Calculated properties

Co$_{4}$Fe$_{3}$MnB$_{4}$ in Amm2, No. 38 was studied in GGA-PBEsol, where its mean interatomic distance between manganese and its 15 nearest neighbouring atoms equals 2.441 angstrom.